* PtTeSe (P21/m): r2SCAN+rVV10 IE (monolayer) 5.35 eV, E_vac − E_CBM (monolayer) 4.33 eV, out-of-plane distance between a layer's outermost nuclei 2.82 angstrom, d_interlayer (bulk) 5.24 angstrom, shortest interlayer contact distance d_min 3.39 angstrom
* AcIF2 (P-3m1): r2SCAN+rVV10 IE (monolayer) 7.07 eV, E_vac − E_CBM (monolayer) 2.09 eV, out-of-plane distance between a layer's outermost nuclei 8.29 angstrom, single-layer strain on separation from the parent crystal 0.0 %, d_interlayer (bulk) 11.74 angstrom, shortest interlayer contact distance d_min 4.26 angstrom
* Cu2ZrTe3 (P21/m): r2SCAN+rVV10 IE (monolayer) 4.49 eV, E_vac − E_CBM (monolayer) 4.37 eV, out-of-plane distance between a layer's outermost nuclei 3.79 angstrom, d_interlayer (bulk) 6.87 angstrom, shortest interlayer contact distance d_min 3.99 angstrom
* Bi3SbS6 (P21/m): r2SCAN+rVV10 IE (monolayer) 5.56 eV, E_vac − E_CBM (monolayer) 4.20 eV, out-of-plane distance between a layer's outermost nuclei 10.17 angstrom, d_interlayer (bulk) 11.16 angstrom, shortest interlayer contact distance d_min 3.21 angstrom
* LiPaBr4 (C2/m): r2SCAN+rVV10 IE (monolayer) 4.38 eV, E_vac − E_CBM (monolayer) 3.80 eV, net magnetisation M of the isolated layer 2 μB per formula unit, out-of-plane distance between a layer's outermost nuclei 3.56 angstrom, d_interlayer (bulk) 6.51 angstrom, shortest interlayer contact distance d_min 3.77 angstrom
* CaPbBr4 (P2/m): r2SCAN+rVV10 IE (monolayer) 7.19 eV, E_vac − E_CBM (monolayer) 3.40 eV, out-of-plane distance between a layer's outermost nuclei 3.29 angstrom, d_interlayer (bulk) 6.25 angstrom, shortest interlayer contact distance d_min 3.86 angstrom
* InSiTe3 (C2/m): r2SCAN+rVV10 IE (monolayer) 5.50 eV, E_vac − E_CBM (monolayer) 4.37 eV, out-of-plane distance between a layer's outermost nuclei 3.78 angstrom, single-layer strain on separation from the parent crystal 0.0 %, d_interlayer (bulk) 7.32 angstrom, shortest interlayer contact distance d_min 4.21 angstrom
* Sb2P4O13 (C2/c): r2SCAN+rVV10 IE (monolayer) 7.42 eV, E_vac − E_CBM (monolayer) 2.03 eV, out-of-plane distance between a layer's outermost nuclei 4.68 angstrom, d_interlayer (bulk) 6.41 angstrom, shortest interlayer contact distance d_min 2.86 angstrom
* MnGe3I8 (R-3m): r2SCAN+U+rVV10 IE (monolayer) 6.03 eV, E_vac − E_CBM (monolayer) 3.44 eV, out-of-plane distance between a layer's outermost nuclei 3.52 angstrom, single-layer strain on separation from the parent crystal 0.0 %, d_interlayer (bulk) 6.91 angstrom, shortest interlayer contact distance d_min 4.18 angstrom
* ZnInF3 (Cmcm): r2SCAN+rVV10 IE (monolayer) 4.57 eV, E_vac − E_CBM (monolayer) 4.03 eV, out-of-plane distance between a layer's outermost nuclei 5.02 angstrom, d_interlayer (bulk) 6.02 angstrom, shortest interlayer contact distance d_min 3.17 angstrom
* ScSiTe3 (P-31m): r2SCAN+rVV10 IE (monolayer) 5.66 eV, E_vac − E_CBM (monolayer) 4.74 eV, out-of-plane distance between a layer's outermost nuclei 3.72 angstrom, single-layer strain on separation from the parent crystal 0.0 %, d_interlayer (bulk) 7.16 angstrom, shortest interlayer contact distance d_min 4.09 angstrom
* CrSbS4 (C2/m): r2SCAN+rVV10 IE (monolayer) 6.68 eV, E_vac − E_CBM (monolayer) 5.90 eV, out-of-plane distance between a layer's outermost nuclei 2.88 angstrom, single-layer strain on separation from the parent crystal -0.2 %, d_interlayer (bulk) 5.83 angstrom, shortest interlayer contact distance d_min 3.57 angstrom
* In2Sn2S5 (C2/m): r2SCAN+rVV10 IE (monolayer) 5.35 eV, E_vac − E_CBM (monolayer) 4.45 eV, out-of-plane distance between a layer's outermost nuclei 6.38 angstrom, d_interlayer (bulk) 8.48 angstrom, shortest interlayer contact distance d_min 3.06 angstrom
* NpS2I2 (C2/m): r2SCAN+rVV10 IE (monolayer) 6.26 eV, E_vac − E_CBM (monolayer) 5.27 eV, out-of-plane distance between a layer's outermost nuclei 4.06 angstrom, d_interlayer (bulk) 6.99 angstrom, shortest interlayer contact distance d_min 4.00 angstrom
* SrGe2I6 (C2/m): r2SCAN+rVV10 IE (monolayer) 6.32 eV, E_vac − E_CBM (monolayer) 3.67 eV, out-of-plane distance between a layer's outermost nuclei 3.72 angstrom, single-layer strain on separation from the parent crystal 0.0 %, d_interlayer (bulk) 7.00 angstrom, shortest interlayer contact distance d_min 4.08 angstrom
* PdPt3S8 (R-3m): r2SCAN+rVV10 IE (monolayer) 6.64 eV, E_vac − E_CBM (monolayer) 5.21 eV, out-of-plane distance between a layer's outermost nuclei 2.50 angstrom, single-layer strain on separation from the parent crystal -0.2 %, d_interlayer (bulk) 5.52 angstrom, shortest interlayer contact distance d_min 3.64 angstrom